a Ge dangling bond (backed by three Ge) near the interface of GeO2 on Ge(001), 0.9 Å into the Ge from interface 1, total charge 0, reaction: Ge-H + H′2 → Ge-H′ + HH′; r²SCAN (remark: one path at one site in one model; not checked against measurements); forward barrier height 2.88 eV; reverse energy barrier 2.90 eV; reaction energy -0.03 eV
gas-phase electron-impact dissociative ionization e + CoFCl → CoCl⁺ + F + 2e; B2GP-PLYP-D3(BJ)//ωB97X-D3(BJ) (remark: not checked against measurements); 0 K thermochemical threshold energy 13.74 eV
amorphous In-Ga-Zn oxide (In:Ga:Zn = 1:3:6), O atom (neighbours Ga at 1.86 Å (which has 4 O), Ga at 1.98 Å (4 O), Zn at 2.06 Å (4 O), Zn at 2.08 Å (4 O); 3.01 Å from the defect) at an O vacancy (charge 0; the missing O was bonded to 2 Ga and 1 Zn; nearest metals Ga at 1.3 Å, Ga at 1.7 Å, Zn at 2.3 Å, Ga at 3.1 Å and Zn at 3.1 Å), 1 eV broadening, energy scale calibrated to ZnO's measured peak; r2SCAN with a full core hole (remark: not checked against measurements; a learned potential made the glass); O K-edge XAS peak cross-section (1st of 2 peaks) 1.46 Mb; O K-edge XAS peak cross-section (peak 2 of 2) 0.99 Mb
the gas-phase dissociation CF2Br2⁺ → CFBr2⁺ + F; ωB97M-V//ωB97X-D3(BJ) (remark: not checked against measurements); ΔE_diss(0 K) 2.24 eV
clean Co(0001) single-crystal surface, ordered monolayer of the carboxylic acid C12H24O2 (R-COOH → RCOO* + ½ H2, R = undecyl), Γ = 4.76 molecules nm⁻², 1/cell; rev-vdW-DF2; number of gauche defects in the tails 0 per cell; avg. no. of bonds to substrate 2 per molecule; mean molecule–substrate oxygen–cobalt bond distance 1.98 Å
CCHCHCHCC* → CCHCHCHC* + C* on Ir(211); harmonic transition-state theory on RPBE//rev-vdW-DF2; lg(k_fwd/s⁻¹) at 200 °C 8.9; lg(k_fwd/s⁻¹) at 300 °C 9.8; lg(k_fwd/s⁻¹) at 400 °C 10.5; 300 °C reverse rate constant per site at unit coverages, log10(k/s⁻¹) 8.2
Pt (space group No. 225), isolated 1.13 nm thick (111) slab, 5 monolayers; RPBE on rescaled PBEsol geometries (remark: not checked against measurements); excess energy with respect to bulk at 0 K 0.223 eV per atom; energy relative to bulk, normalised to the nominal surface area (T = 0 K) 1.30 J/m²
loss of Br⁺ from gas-phase AsClBr⁺ leaving neutral AsCl; ωB97M-V//ωB97X-D3(BJ) (remark: not checked against measurements); ΔE_diss(0 K) 5.75 eV
hydrogenated a-SiC containing 42 atom % H (Si40C44H60 supercell), one triplet O2 molecule, at one supercell's bottleneck, with a closest O–H contact of 2.11 Å and its centre 1.46 Å from the nearest atom of the empty host; PBE0-D3(BJ) on r2SCAN+rVV10 geometries (remark: not checked against measurements; the glass is a bond-switching model; the search can miss sites where the gas takes an electron or reacts; the gas is partly an ion, which semilocal DFT favours; another electronic state may be lower); activation energy of permeability (peak of the lowest-barrier path across the glass, gas-phase reference) 1.79 eV; diffusion barrier (highest point on the lowest-barrier path through the glass, relative to the lowest-energy site) 1.51 eV
hexagonal La2O3, substitutional Ti on the La site, lowest-energy structure taken separately for each charge; DD-r2SCAN (remark: not checked against measurements); Ω_rel at q = 0 -4.2 Å^3
4H-SiC (space group P63mc), As on Si's site next to interstitial O, in its lowest form at each charge; DD-r2SCAN (remark: not checked against measurements); relaxation volume at charge +1, Fermi level at the top of the valence band 11.8 Å^3; relaxation volume for q = +1, EF at the CBM 12.3 Å^3; strain derivative of the defect formation energy, dE_f/dε, for biaxial tension in the (001) plane, q = +1, EF at the VBM -133 meV/%; strain derivative of the defect formation energy for uniaxial stress along [100] (tensile strain positive), charge state +1, EF at the VBM, minimum over defect orientations -70 meV/%; maximum strain derivative of the defect formation energy over orientations, uniaxial tension along [100], charge state +1, Fermi level at the VBM -20 meV/%
amorphous Si3N4 film surface with NH2 and NH site densities of 4.3 and 4.3 nm⁻², respectively, trichloro(cyclopentadienyl)hafnium adsorbed, cell footprint 1.16 nm²; optB88-vdW//r2SCAN+rVV10 (remark: not checked against measurements; one patch of a glass that a learned potential made; the slab has a lower form); molecular ΔE_ads (negative for binding) -1.49 eV